In7P4As3 [R3m] was studied in r2SCAN meta-GGA, where its energy of formation equals -0.4 eV/atom. Within GFN1-xTB (tight binding), GaAl4As4Sb [I-4m2, No. 119] is found to have a volume of 23 Å³/atom. Within r2SCAN meta-GGA, intermetallic TiCrPd4 [C2/m, No. 12] (remark: not the ground state; doubtful) is found to have a volume of 15 Å³/atom. Within OFR2, Cr3Ru [Pm-3n] (on the lattice of Cr3Co) is found to have a net moment of 0.0 μB/atom. Within SevenNet-l3i5 (machine-learned potential), AlIn2N2P [Imm2, No. 44] is found to have a lowest optical phonon at the zone centre (negative if imaginary) of 90.29 cm⁻¹. Within r2SCAN meta-GGA, GaIn4AsSb4 [R3m, No. 160] is found to have a volume of 33 Å³/atom. Within DFT-LDA, CaCdZnSi2 [I-4m2] is found to have an energy of formation of -0.2 eV/atom. SOI2 [P21/m, No. 11] was studied in r2SCAN+D3(BJ), where its volume equals 31 Å³/atom.